| Compound | Space group | Method | Remark | Formation energy [eV/atom] |
|---|---|---|---|---|
| Cd$_{3}$Hg$_{3}$S$_{2}$Te$_{4}$ | P3m1, no. 156 | DFT-PBEsol | - | -0.26 |
| Mg7Bi2 | P-31m | DFT (LDA) | doubtful: it includes the strain energy of another functional's geometry | -0.05 |
| Sn2Cd4Se3Te3 | Cm | optB88-vdW | doubtful: it includes the strain energy of another functional's geometry | -0.35 |
| TlSbF6 | R-3 | DFT-PBEsol | - | -2.28 |
| BaNi$_{2}$Sb$_{2}$ | I4/mmm, no. 139 | BEEF-vdW | - | -0.53 |
| PbCu$_{2}$GeO$_{4}$ | I222, no. 23 | MACE-MPA-0 (machine-learned potential) | - | -1.12 |
| BeHg$_{3}$S$_{4}$ | P$\bar{4}$3m, no. 215 | TPSS | - | -0.31 |
| Zr2W3Cr | R-3m | OFR2 | doubtful: it includes the strain energy of another functional's geometry | -0.09 |